{"formula": "AgAl3", "sg": "Cmmm, no. 65", "xc": "DFT (PBEsol)", "remark": "doubtful", "average v_F [10⁵ m/s]": 10.60}